Computed values

Calculations on the point defect Ti_{Nb} (site 3 of 5) in Nb5C2N3 (space group Cm) (1-in-15 replacement) with SevenNet-0 (machine-learned potential) yield an energy of substitution of -1.0 eV. Calculations on the (100) surface of Au3In (space group Pmmn) (4.7 Å film) with DFT-PBEsol yield a DOS within ~0.2 eV of EF of 0.356 states/eV per atom.